Within r²SCAN, monoclinic Cu2 Mg1 S3 Se1 Si1 [No. 8] is found to have a computed least direct gap of 1.89 eV.

orthorhombic Fe1 Ga2 O4 [No. 74] was studied in r2SCAN+U+rVV10, where its bulk modulus equals 206 GPa.

Within r²SCAN, monoclinic Ag1 La3 Sn3 [No. 12] is found to have a computed band gap of 0.00 eV.

Within the study of a defect in HSE06 (with r2SCAN's lattice and size correction), Zr-site vanadium in baddeleyite (ZrO2) is found to have a defect's donor level by HSE06, below the conduction-band bottom of 3.52 eV, a defect's acceptor level by HSE06, above the valence-band top of 2.38 eV and a defect's deepest level by HSE06, from the nearer band edge of 2.38 eV.

Within r²SCAN, hexagonal Ge1 Pd2 Zr1 [No. 194] is found to have a formation energy of -0.71 eV per atom.

Within r2SCAN+rVV10, the (104) surface of Y4Mg3Zn [P4/mmm] is found to have a work function of 3.69 eV.

monoclinic Ga1 Mg2 N4 P1 [No. 7] (atoms: as cut, against: CdTe) was studied in G0W0@r2SCAN, where its computed band gap by G0W0 equals 5.48 eV.

triclinic Mo2 N7 Sr5 [No. 2] was studied in r²SCAN, where its electronic permittivity by r2SCAN equals 5.38.

baddeleyite-type TaON was studied in evGW0, where its computed band gap equals 3.16 eV. Measurements on TaON (P21/c) find a band gap of 2.5 eV (approximate value).

Within an optimally tuned hybrid (PBE-based, with a spin-orbit correction), monoclinic Ga2 O7 Si2 [No. 14] is found to have a computed excess of the least direct gap over the band gap, by the optimally tuned hybrid of 0.04 eV.

Within r2SCAN+rVV10, Ba3P14 [P21/c] is found to have a density of 3.30 g/cm³, an energy above competing phases of -7 meV/atom and a cohesive energy of 3.94 eV/atom.

black dioptase (CuSiO3) was studied in r2SCAN+U+rVV10, where its formation energy equals -2.12 eV per atom.

monoclinic Bi1 Ni2 Sb1 Sr1 [No. 11] was studied in RPBE, where its adsorption energy of H by RPBE equals -0.227 eV.

Within r2SCAN+rVV10, monoclinic Ge1 Na2 Se3 [No. 14] is found to have a shear modulus of 10 GPa and a Young's modulus of 26 GPa.

trigonal Na6 O36 Ru5 Sc1 Sr18 [No. 147] was studied in r²SCAN (remark: the magnetic order is undecided), where its largest atomic moment equals 1.48 μB, its magnetisation equals 0.16 T and its size of the spin polarisation at Fermi level equals 100 %.

Within r2SCAN+rVV10, the (010) surface of TbSnGe [Cmcm] is found to have a surface energy of 0.97 J/m².

W2C [Pbcn] was studied in r²SCAN, where its formation energy equals -0.01 eV per atom. When W2C (phase not stated) is measured, the formation enthalpy is -6.3 kcal/mol (298 K, combustion calorimetry).

Within r2SCAN+rVV10, rhombohedral Co5 Mg1 Ti4 [No. 166] is found to have a net magnetic moment of 0.30 μB per atom.

Within r2SCAN+rVV10, triclinic Al2 Ca4 Mg1 O14 Si3 [No. 1] is found to have a shear modulus of 48 GPa and a Young's modulus of 125 GPa.

Within r²SCAN, monoclinic Ba5 Cr1 N5 [No. 12] is found to have a shear modulus of 18 GPa and a Young's modulus of 46 GPa.

Within r2SCAN+rVV10, AgIn2AsTe2 [I-4m2] is found to have an energy of the cheapest swap of two unlike atoms of 0.66 eV.

Within r²SCAN, the (100) tetragonal Nb4N3 surface is found to have a work function of 3.10 eV.

Within the study of a defect (r2SCAN, against HSE06's band edges), C_i in orthorhombic ZnGeN2 is found to have a defect's formation energy in mid-gap, under the growth that favours it of 4.57 eV and an interstitial's formation energy in mid-gap, from its element of 4.57 eV.

Within r²SCAN, hexagonal Al1 C18 Rh17 V36 [No. 187] is found to have a shear modulus of 107 GPa and a Young's modulus of 282 GPa.

orthorhombic Na1 S3 Tl1 [No. 36] was studied in r2SCAN+rVV10, where its volume equals 24.2 Å³ per atom.

Within r²SCAN, hexagonal Pt2 Sn3 [No. 194] is found to have a shear modulus of 35 GPa and a Young's modulus of 97 GPa.

Within r²SCAN, cubic Hg1 N1 Sc3 [No. 221] is found to have a bulk modulus of 121 GPa.

Within r²SCAN, Au2SnF8 [C2/m] is found to have a formation energy of -1.72 eV per atom.

Within r2SCAN+rVV10, the (100) cubic As1 Na3 S3 surface [No. 198] (remark: about 0.6 eV more on a face of like energy) is found to have a semilocal electron affinity of 2.08 eV and a semilocal ionisation energy of 4.93 eV.

Within r²SCAN, the (210) orthorhombic Bi3 Sr2 surface [No. 52] is found to have a surface energy of 0.44 J/m².

Within r2SCAN with independent particles and HSE06's gap, at 589 nm, triclinic Al7 Ge8 O28 Sb1 [No. 1] (gap: HSE06, wavelength: 589, thickness: 500) is found to have a refractive index at 589 nm, if that lies below the direct gap of 1.77 and a birefringence at 589 nm, if that lies below the direct gap of 0.045.

Within r²SCAN, the (11-1) monoclinic Ca1 Mg1 O7 Si2 Sr1 surface [No. 4] is found to have a surface energy of 1.19 J/m².